DFT results

clean Cu(111), surface Cu atom (bonded to 9 Cu, and to C of the adsorbate; 0.1 Å above the adsorbate-free surface's top heavy atom; one of 2 alike) beside intact adsorbed C2H2, coverage 1.14 per nm² by r2SCAN+rVV10 -> shortest Cu–Cu bond 2.52 Å, longest Cu–Cu bond 2.56 Å, Cu–C bond length to the adsorbate 2.02 Å